DFT results

We ran PET-MAD-S 1.6 (machine-learned potential) on Bi substituting for Pt in SnPtS3Se (space group C2/m) (1 in 8) and found that its substitution energy is 0.9 eV.
When AlIn3N6Sc2 (space group P31m) is calculated with SCAN, the median photon energy hν for optical transitions is 6.157 eV.
We ran DFT-r2SCAN on the (10-11) surface of SrMg2P2O8 (space group P-3) (7.8 Å film) and found that its ionisation energy is 6.6 eV.
We ran DFT-PBEsol on Co2Ni5Pt2 (space group C2/m) and found that its formation energy from the elements is 0.0 eV per atom.
We ran PET-MAD-S 1.6 (machine-learned potential) on AuCuS3Se (space group P21/m) and found that its minimum optical phonon frequency ω_min at the Γ point (imaginary modes negative) is 66.17 cm^-1.
When the (010) face of AuI6Tl (space group C2/m) (11.2 Å slab) is calculated with DFT-HSE06, the calculated E_gap is 2.1 eV.
When the Al_{Zn} defect in O5SiTiZn (space group Cc) (substitution level 1/4) is calculated with r2SCAN+D3(BJ)-ATM, the substitution energy is -2.3 eV.
We ran DFT (LDA) on the (100) face of GeLaNNi (space group P4/nmm) (7.6 Å slab) and found that its density of electronic states g(E) within roughly 0.2 eV on either side of the Fermi level is 0.561 states/eV per atom.